| crystal | symmetry | case | functional | result |
|---|---|---|---|---|
| Sn₂Ge₂STe₃ | R3m, #160 | +3% biaxial strain parallel to (0001), zero out-of-plane strain | GGA-PBEsol | energy relative to the unstrained cell 16.31 meV/atom; mean in-plane stress, positive in tension 3.054 GPa |
| Cd4HgSSe4 | R3m | +1.6% biaxial strain in the (0001) plane | r2SCAN+D4+SOC | energy relative to the unstrained cell 3.851 meV/atom; mean in-plane stress, positive in tension 1.377 GPa |
| In₅AlP₄Sb₂ | P3m1, #156 | under uniaxial strain of -1.5% in the [11̄00] direction | GAM | energy relative to the unstrained cell 1.229 meV/atom; uniaxial stress, positive in tension -1.001 GPa |
| MgTe | F-43m | +2% uniaxial strain along [110], other dimensions held | PET-OMAD-S (machine-learned potential) | energy relative to the unstrained cell 2.285 meV/atom; uniaxial stress, positive in tension 1.025 GPa |
| CsRbTl₂Hg₂S₄ | P2, #3 | biaxially strained by -0.5% in the (001) plane | GGA-PBEsol | energy relative to the unstrained cell 0.089 meV/atom; mean in-plane stress, positive in tension -0.084 GPa |
| SrO₃ | Aea2, #41 | strained +4.5% in shear between [100] and [010] | r2SCAN+D4 | energy relative to the unstrained cell 2.941 meV/atom; shear stress 1.487 GPa |
| MoB₃ | R3̄m, #166 | biaxially strained by +2.4% in the (0001) plane | CHGNet 0.3.0 (machine-learned potential) | energy relative to the unstrained cell 10.76 meV/atom; mean in-plane stress, positive in tension 7.592 GPa |
| Si₇C | Pmm2, #25 | under uniaxial strain of -2.4% in the [010] direction | SCAN | energy relative to the unstrained cell 7.057 meV/atom; uniaxial stress, positive in tension -5.494 GPa |
| cubic NbC | - | under uniaxial strain of +0.75% in the [111] direction | MEAM (force field) | energy relative to the unstrained cell 0.923 meV/atom; uniaxial stress, positive in tension 3.337 GPa |
| HgTe | P4₂/mnm, #136 | +1.5% biaxial strain parallel to (001), zero out-of-plane strain | SevenNet-0 (machine-learned potential) | energy relative to the unstrained cell 3.001 meV/atom; mean in-plane stress, positive in tension 0.801 GPa |
| Y₂Ni₂Ga | Immm, #71 | +1.5% biaxial strain parallel to (001), zero out-of-plane strain | PET-OMat-S (machine-learned potential) | energy relative to the unstrained cell 5.203 meV/atom; mean in-plane stress, positive in tension 2.862 GPa |
| AgCuHgGeSe₄ | I4̄, #82 | biaxially strained by +0.5% in the (100) plane | LDA | energy relative to the unstrained cell 0.126 meV/atom; mean in-plane stress, positive in tension 0.173 GPa |